First-principles data

MVS run on Cs₃CdH₅ in #140, neutral hydrogen vacancy defect (6-fold site), 36 atoms per supercell finished: net μ_spin per cell = 1.023 μB, maximum site-projected spin moment = 0.021 μB
DFT-PBEsol run on Sr3CaS4 in P4/mmm, N substituting for S (next to 6 Sr), 1 in 16 finished: net μ_spin per cell = 1 μB, maximum site-projected spin moment = 0.821 μB
DFT-PBEsol run on Na₂AuCoO₄ in #38, neutral cobalt vacancy defect, 32 atoms per supercell (remark: not the ground state) finished: net μ_spin per cell = 7 μB, maximum site-projected spin moment = 1.703 μB
DFT-r2SCAN run on KThCuS₃ in #63, neutral thorium vacancy defect, 36 atoms per supercell finished: net μ_spin per cell = 4 μB, maximum site-projected spin moment = 0.338 μB
DFT (LDA) run on CaInClBr₂ in #63, neutral chlorine vacancy defect, 30 atoms per supercell finished: net μ_spin per cell = 1 μB, maximum site-projected spin moment = 0.108 μB
DFT-r2SCAN run on Ga₃AlN₄ in #160, neutral gallium vacancy defect (site 3 of 3), 32 atoms per supercell finished: net μ_spin per cell = 3 μB, maximum site-projected spin moment = 0.645 μB
DFT-PBEsol run on Zr5FeSb3 in P63/mcm, Bi substituting for Sb, 1 in 12 (remark: doubtful: the cell may not be fully relaxed) finished: net μ_spin per cell = 3.84 μB, maximum site-projected spin moment = 1.152 μB
DFT-PBEsol run on rutile (TiO₂), lithium replacing titanium, 1/16 substitution (remark: doubtful: the moment doesn't fit the electron count, so bands are partly filled on this k-mesh) finished: net μ_spin per cell = 0.647 μB, maximum site-projected spin moment = 0.041 μB